LaNiIn3 (Pm-3m) by DFT-PBE → net spin moment 0.00 μB per atom
layered LCO (R-3m, #166) by hybrid DFT (HSE06) → computed Eg^dir 4.307 eV
Si2CGe (R3m, #160) by DFT-PBE → formation enthalpy 0.34 eV/atom
GaAl2N3 (C222, #21), (100) biaxial strain, ε = +3% by DFT (LDA) (remark: doubtful) → electron band mass 0.27 mₑ
TiRuIrAl (P4mm, #99), +1.5% strain applied along the [001] axis by DFT-PBEsol → frequency of the lowest Γ-point optical mode (negative values denote imaginary frequencies) 141.6 cm⁻¹
Rb2SnBr4Cl2 (I4/mmm, #139) by GW (G0W0@PBE) → computed VBM–CBM gap 3.51 eV
Cu2H2OS (Pm, #6), -1.6% strain applied along the [010] axis by DFT-PBE → length of lattice vector a 4.296 Å, lattice parameter b 3.700 Å, ρ 4.136 g/cm³, average nearest-neighbour interatomic distance 1.484 Å, minimum distance from Cu to its nearest neighbors 1.998 Å, longest Cu–neighbour distance in the first coordination sphere 2.598 Å
Sr2FeO3F (P4/nmm), spins ferromagnetic by DFT-PBEsol → maximum local spin moment 3.409 Bohr magnetons